## Ti₈C₃N₄ (C2/m, No. 12), phosphorus substitutional on carbon (site 2 of 2), on 1 of 6 sublattice sites
DFT (LDA) results
remark: doubtful: it includes the strain energy of another functional's geometry
substitution energy: 1.78 eV

## B₈N₃P₄As (Pmm2, No. 25), germanium substitutional on boron (site 1 of 6), on 1 of 32 sublattice sites
DFT-PBEsol results
remark: doubtful
theoretical max. energy gap near EF: 0.318 eV

## Cs2Ni3S4 (Fmmm), (110) surface, 10.1 Å film
DFT-PBEsol results
net magnetization: 0.11 μB/atom

## MgTa₂S₄ (Imm2, No. 44), phosphorus substitutional on sulfur (4-fold site), on 1 of 20 sublattice sites
DFT-r2SCAN results
unit-cell parameter a: 3.356 Å
unit-cell parameter b: 13.35 Å
c-axis lattice parameter: 5.759 Å
mean distance between the dopant and its 4 nearest neighbours: 2.490 Å
ΔV_atom/V_atom: 0.531 %

## LaAlTa₂O₈ (Cm, No. 8), neutral antisite aluminum on the tantalum sublattice (site 2 of 2), 24-atom supercell, elemental reference states
DFT-r2SCAN results
remark: doubtful
energy of formation: 5.14 eV

## (010)-oriented BaSn₅Te₆ surface (C2/m, No. 12), 13.6 Å slab
r2SCAN+SOC results
ionisation energy: 4.90 eV

## IrGaO₄ (I4₁md, No. 109), carbon substitutional on oxygen (next to 2 Ga and 1 Ir), dopant: C, 3.12%
DFT-PBEsol results
density of electronic states g(E) within roughly 0.4 eV on either side of the Fermi level: 0.374 states/eV per atom

## LaOBr, (101) film, about 14 Å thick, with Sb for the outermost La
DFT-PBEsol results
EA: 3.22 eV

## InGa₃Te₄ (P6₃mc, No. 186), zinc substitutional on gallium (site 1 of 3), on 1 of 18 sublattice sites
HSE06+D3(BJ) results
remark: doubtful: it includes the strain energy of another functional's geometry
substitution energy: 0.52 eV

## VNiGa (P6₃/mmc, No. 194)
DFT-r2SCAN results
unit-cell parameter a: 4.120 Å
c-axis lattice parameter: 5.102 Å
crystal density: 7.943 g cm⁻³
mean nearest-neighbor separation: 2.436 Å
min. internuclear distance: 2.379 Å

## Hf₂N₂O (I4/mmm, No. 139)
DFT-r2SCAN results
unit-cell parameter a: 3.981 Å
c-axis lattice parameter: 10.82 Å

## Li₂SiSe₃ (Cmc2₁, No. 36)
DFT-r2SCAN results
incompressibility: 32 GPa

## (001)-oriented NaCuF₃ surface (Pnma, No. 62), 10.7 Å slab
DFT-PBEsol results
remark: doubtful: the cells may differ in a second way, such as a distortion that only some of them made, so their differences needn't come from the stated change
theoretical band-gap energy: 0.00 eV

## ZrPd2Si2 (I4/mmm)
DFT-PBEsol results
density of electronic states g(E) within roughly 0.4 eV on either side of the Fermi level: 0.515 states/eV per atom

## Cu₄Te₂S (P2₁/m, No. 11), neutral interstitial nitrogen atom, calculated in a cell of 28 atoms
r2SCAN+SOC results
density of electronic states g(E) within roughly 0.4 eV on either side of the Fermi level: 0.465 states/eV per atom

## Y₂CoNiB₂N₂ (P4̄m2, No. 115), zinc substitutional on cobalt, on 1 of 4 sublattice sites
DFT-r2SCAN results
substitution energy: 1.01 eV